Calculated properties

bulk diffusion of Ge in Ir / r²SCAN (remark: this method missed its lab check) / relative energy of substitutional Ge, referenced to the most stable Ge state there 0.00 eV / energy of the Ge_Ir–V_Ir pair relative to the most stable Ge state there 1.32 eV